Simulation summary

LDA predicts that InCrO2 [R-3m] (+1.5% biaxial strain in the (11-20) plane) has a density of states within about 0.2 eV of the Fermi energy of 0.401 states/eV per atom, a Fermi-surface average of v_F of 2.204 10⁵ m/s and a maximum local spin moment of 2.539 μB. r2SCAN gives SrIn4 [I4/mmm] (on the lattice of KIn4) a product of resistivity and electron mean free path along the c direction of 51.98 10⁻¹⁶ Ω m². vdW-DF-cx predicts that LaAuZnGa2 [I-4m2] has a density of states within about 0.2 eV of the Fermi energy of 0.364 states/eV per atom. r2SCAN gives CsLuCdBr6 [P312] (remark: doubtful) an orientationally averaged effective hole mass (harmonic average) of 3.305 mₑ.